DFT results

When TiTaO4 [R-3m] is calculated with CHGNet 0.3.0 (machine-learned potential), the stiffness matrix element C44 is 124.0 GPa, the VRH Poisson's ratio is 0.358, the aggregate compressional wave velocity V_P is 6.685 km/s, the transverse wave speed c_T in a polycrystalline solid is 3.145 km/s and the Debye temperature derived from elastic moduli is 488.9 K.
We ran DFT (PBEsol) on WMoN2 [P3m1] (uniaxially strained by +2.25% along [0001]) and found that its cell length a is 2.879 Å, its cell length c is 6.452 Å, its density is 11.04 g/cm³, its average nearest-neighbor distance ⟨d_NN⟩ is 2.010 Å, its d_min(N–first shell) is 1.998 Å and its longest N–neighbour distance in the first coordination sphere is 2.065 Å.
We ran LDA+U on grattarolaite (Fe3PO7) (ε_biax = -1.2% in the (0001) plane) (remark: not the ground state; doubtful) and found that its direction-averaged hole mass m_h (harmonic mean) is 1.764 m₀.
When tetragonal PbTiO3 [P4mm] (-1.6% biaxial strain in the (110) plane) is calculated with GW (G0W0@PBE), the calculated lowest direct bandgap is 3.762 eV.
We ran PBE+D3(BJ) on Cu2ClI [P3m1] and found that its calculated lowest direct bandgap is 0.568 eV.
We ran DFT (PBEsol) on Sn3Ge3N8 [Pm] (-2.25% (001) biaxial strain, out-of-plane dimension fixed) and found that its ⟨σ_∥⟩ (tension positive) is -5.880 GPa.
We ran r²SCAN+D3(BJ) on germanium(IV) nitride [I-43d] (remark: doubtful: it includes the strain energy of another functional's geometry) and found that its ΔE relative to P63/m is 43.42 meV per atom.
We ran MACE-MPA-0 (machine-learned potential) on Mn2Zn2N [Cmmm] (remark: not the ground state) and found that its B_0 is 88 GPa.
When BaSrFeBiO6 [F-43m] is calculated with RPBE (remark: not the ground state), the net magnetization is 0.3 Bohr magnetons per atom.
We ran DFT (PBEsol) on Ga2AlN3 [P3m1] (ε_biax = +1.6% in the (10-10) plane) and found that its cell length c is 15.61 Å, its density is 5.102 g/cm³, its average nearest-neighbor distance ⟨d_NN⟩ is 1.931 Å, its d_min(N–first shell) is 1.917 Å, its longest N–neighbour distance in the first coordination sphere is 1.982 Å and its relative change in the (10-10) interplanar spacing is -0.980 %.
When Au4InGe [P-6m2] is calculated with PET-MAD-S 1.6 (machine-learned potential) (remark: without LO-TO splitting), the highest phonon wavenumber at q = 0 (without LO–TO splitting) is 147 cm⁻¹.
When In2Ga2Al3As7 [I-4m2] (fixed In2Ga2Al3P7 cell) is calculated with DFT (PBEsol), the direction-averaged hole mass m_h (harmonic mean) is 0.182 m₀.